{"formula": "rhombohedral Sb2Te3", "sg": "R-3m", "case": "interstitial Mo", "xc": "r2SCAN+rVV10", "d_min(Mo–Sb), q = +2 [angstrom]": 2.77, "d_min(Mo–Te), q = 0 [angstrom]": 2.49}
{"formula": "zinc-blende InSb", "sg": "F-43m", "case": "interstitial Mo", "xc": "DD-RSH-CAM", "remark": "this charge state isn't settled", "d_min(Mo–Sb), q = +1 [angstrom]": 2.88}